compound, system, method, smallest distance between an zinc atom and any silicon atom [angstrom], smallest distance between an zinc atom and any titanium atom [angstrom], net atomic charge of the Zn solute from Bader analysis [e], normal expansion relative to the clean grain boundary [angstrom]
Zn substituting for Ti at the (131) twin boundary in C54 TiSi2, "2.74 solute atoms per nm², with a the shortest axis and c the longest", r2SCAN meta-GGA, 2.46, 2.94, 0.21, 0.08